Task: estimate the PET-OMat-S (machine-learned potential) result for chalcopyrite AuInTe₂ (constrained to the AgInTe₂ lattice) (remark: without LO-TO splitting).
Answer: top zone-centre optical mode 145 cm^-1

Q: What does DFT-r2SCAN give for ThSi2-type YSi₂ (space group I4₁/amd) (-3% [100] uniaxial strain) (remark: without LO-TO splitting)?
A: The top zone-centre optical mode is 435 cm^-1.

Q: What does DFT-r2SCAN give for Cu₆SnWSe₄S₄ (space group Imm2) (+1.6% biaxial strain parallel to (010)) (remark: without LO-TO splitting)?
A: The top zone-centre optical mode is 427 cm^-1.

Q: What does DFT-r2SCAN give for NaRhF₆ (space group R3̄) (-1.6% biaxial strain parallel to (0001)) (remark: without LO-TO splitting)?
A: The top zone-centre optical mode is 651 cm^-1.

Task: estimate the PET-OMat-S (machine-learned potential) result for Sr₂Au₂NiO₂Se₂ (space group I4/mmm) (constrained to the Sr₂Ag₂NiO₂Se₂ lattice) (remark: without LO-TO splitting).
Answer: top zone-centre optical mode 433 cm^-1

Q: What does rVV10 give for HfMoPtS₆ (space group P3m1) (remark: without LO-TO splitting)?
A: The top zone-centre optical mode is 335 cm^-1.

Task: estimate the PET-OMAD-S (machine-learned potential) result for Cd4SnS5 (space group I4/mmm) (at 1 GPa) (remark: without LO-TO splitting).
Answer: top zone-centre optical mode 269 cm^-1

Task: estimate the SevenNet-0 (machine-learned potential) result for rutile VO2 (space group P42/mnm) (+0.75% biaxial strain in the (110) plane) (remark: without LO-TO splitting).
Answer: top zone-centre optical mode 575 cm^-1
As measured, unstrained VO2 (low-temperature phase, P21/c) has a highest zone-centre phonon of 710 cm⁻¹ (infrared-active, E perpendicular to a_m, infrared spectroscopy).

Task: estimate the DFT-PBEsol result for Sr₂ScTaO₆ (space group I4/m) (remark: without LO-TO splitting).
Answer: top zone-centre optical mode 828 cm^-1

Task: estimate the PET-OMat-S (machine-learned potential) result for ordered In₀.₅Al₀.₅P₀.₂₅Sb₀.₇₅ (space group R3m) (remark: without LO-TO splitting).
Answer: top zone-centre optical mode 402 cm^-1

Task: estimate the MACE-MPA-0 (machine-learned potential) result for W2RuAl3 (space group P63/mmc) (remark: without LO-TO splitting).
Answer: top zone-centre optical mode 461 cm^-1

Q: What does DFT-r2SCAN give for NiAs-type CrS (constrained to the NbS lattice) (remark: doubtful; without LO-TO splitting)?
A: The top zone-centre optical mode is 256 cm^-1.

Q: What does PET-OMAD-S (machine-learned potential) give for HfZrTi2N4 (space group Cmmm) (remark: without LO-TO splitting)?
A: The top zone-centre optical mode is 658 cm^-1.

Q: What does DFT-PBEsol give for BaCuZnAs₂ (space group I4̄m2) (remark: without LO-TO splitting)?
A: The top zone-centre optical mode is 199 cm^-1.

Q: What does PET-OMat-S (machine-learned potential) give for Hf₄NbMoC₆ (space group C2/m) (remark: without LO-TO splitting)?
A: The top zone-centre optical mode is 686 cm^-1.

Task: estimate the PET-MAD-S 1.6 (machine-learned potential) result for ordered Na₀.₅Cs₀.₅TaS₂ (space group P3̄m1) (remark: without LO-TO splitting).
Answer: top zone-centre optical mode 359 cm^-1

Q: What does rev-vdW-DF2 give for ordered SnS₁.₅Te₀.₅ (space group P3m1) (remark: without LO-TO splitting)?
A: The top zone-centre optical mode is 304 cm^-1.

Task: estimate the SevenNet-0 (machine-learned potential) result for Ru₂CO (space group I4₁/amd) (remark: without LO-TO splitting).
Answer: top zone-centre optical mode 450 cm^-1

Q: What does DFT-PBEsol give for B₂NP (space group I4̄2d) (at 6 gigapascals) (remark: without LO-TO splitting)?
A: The top zone-centre optical mode is 947 cm^-1.

Task: estimate the PET-OMat-S (machine-learned potential) result for CaPtSiGe₂ (space group I4mm) (remark: without LO-TO splitting).
Answer: top zone-centre optical mode 378 cm^-1

Q: What does DFT-HSE06 give for AuCu4Ag (space group F-43m) (remark: without LO-TO splitting)?
A: The top zone-centre optical mode is 310 cm^-1.

Task: estimate the WC result for KNa₂P (space group Pmmn) (+1.5% biaxial strain in (001), no Poisson relaxation) (remark: without LO-TO splitting).
Answer: top zone-centre optical mode 220 cm^-1

Task: estimate the DFT-HSE06 result for TiAgZnAl (space group F-43m) (remark: without LO-TO splitting).
Answer: top zone-centre optical mode 234 cm^-1

Q: What does HISS give for TiSi (space group P63/mmc) (remark: without LO-TO splitting)?
A: The top zone-centre optical mode is 451 cm^-1.

Task: estimate the DFT-r2SCAN result for ordered Ga₀.₅Al₀.₅P (space group P4̄m2) (remark: without LO-TO splitting).
Answer: top zone-centre optical mode 461 cm^-1

Q: What does rVV10 give for ZnIn₂Se₄ (space group R3m) (remark: without LO-TO splitting)?
A: The top zone-centre optical mode is 221 cm^-1.

Q: What does vdW-DF3-opt1 give for CsMg₄PAs₂ (space group P4/mmm) (+1% biaxial strain parallel to (100)) (remark: without LO-TO splitting)?
A: The top zone-centre optical mode is 316 cm^-1.

Task: estimate the DFT-PBEsol result for CaHfSb₂ (space group R3m) (constrained to the CaTiSb₂ lattice) (remark: without LO-TO splitting).
Answer: top zone-centre optical mode 223 cm^-1

Q: What does MACE-MPA-0 (machine-learned potential) give for Au₃Cu₅ (space group Cmmm) (remark: without LO-TO splitting)?
A: The top zone-centre optical mode is 195 cm^-1.

Q: What does DFT-r2SCAN give for cubic inverse perovskite Ca₃GeO (at 8 gigapascals) (remark: without LO-TO splitting)?
A: The top zone-centre optical mode is 430 cm^-1.

Task: estimate the DFT-HSE06 result for Ti₂BTe (space group R3̄m) (remark: without LO-TO splitting).
Answer: top zone-centre optical mode 557 cm^-1

Q: What does DFT-PBEsol give for ordered Sn₀.₅Ge₀.₅O₂ (space group Pmn2₁) (remark: without LO-TO splitting)?
A: The top zone-centre optical mode is 775 cm^-1.